Simulation summary

| Compound | Symmetry | Case | Functional | Remark | Result |
|---|---|---|---|---|---|
| ε-Fe2N | P-31m | (10-10) surface, ending in half a plane of Fe2N over Fe2N and Fe2N | r²SCAN | - | local moment on the iron atoms nearest the surface 2.53 Bohr magnetons |
| Sr2SnVO6(111) surface | P21/c | O (out of 4 O) termination above 3 O (out of 4 O) and O | r2SCAN+U | - | local moment on the vanadium atoms nearest the surface 0.00 Bohr magnetons |
| WMoF6(0001) surface | R-3 | a half layer of Mo termination above 3 F | r2SCAN+U | - | local moment on the molybdenum atoms nearest the surface 2.10 Bohr magnetons |
| RbBaMnO4(101) surface | Pnma | 2 O termination above Rb | r2SCAN+U | - | local moment on the manganese atoms nearest the surface 1.52 Bohr magnetons |
| strontium iron arsenide (SrFe2As2) | I4/mmm | (001) slab, a half layer of Sr termination above As | r²SCAN | - | local moment on the iron atoms nearest the surface 2.89 Bohr magnetons |
| Sc3Fe2Si3(100) surface | Cmcm | Sc3Fe2Si3 termination above Sc3Fe2Si3 | r²SCAN | - | local moment on the iron atoms nearest the surface 2.49 Bohr magnetons |
| YFe2Ge2(103) surface | I4/mmm | Fe termination above Ge | r²SCAN | - | local moment on the iron atoms nearest the surface 2.73 Bohr magnetons |
| Heusler Co2VAl(111) surface | - | a half layer of Al termination above Co | r²SCAN | - | local moment on the cobalt atoms nearest the surface 1.35 Bohr magnetons |
| TbMgCo4 | F-43m | (110) surface, ending in half a plane of Co over TbMgCo2 | r²SCAN | 4f moments left out | local moment on the cobalt atoms nearest the surface 1.99 Bohr magnetons |
| MnPtTeO6(0001) surface | P-31c | a half layer of Mn termination above 3 O | r2SCAN+U | - | local moment on the manganese atoms nearest the surface 3.98 Bohr magnetons |
| antipovite (Cu5O2(PO4)2) | - | (001) slab, 2 O termination above Cu | r²SCAN | - | local moment on the copper atoms nearest the surface 0.57 Bohr magnetons |
| TaVO4(110) surface | I41md | 2 O termination above TaV | r2SCAN+U | - | local moment on the vanadium atoms nearest the surface 1.50 Bohr magnetons |
| L10 VPt(101) surface | - | VPt termination above VPt | r²SCAN | - | local moment on the vanadium atoms nearest the surface 1.77 Bohr magnetons |
| TiNb3S6(10-10) surface | P6322 | a half layer of Nb2S4 termination above TiNb2S4 | r²SCAN | - | local moment on the titanium atoms nearest the surface 0.26 Bohr magnetons |
| KTi5Se8(20-1) surface | C2/m | a half layer of K termination above Se | r²SCAN | - | local moment on the titanium atoms nearest the surface 0.32 Bohr magnetons |
| ZnNi9O10(10-1) surface | P-1 | 2 O (out of Ni2O2) termination above 2 Ni (out of Ni2O2), Ni2O2 and ZnNiO2 | r2SCAN+U | - | local moment on the nickel atoms nearest the surface 1.52 Bohr magnetons |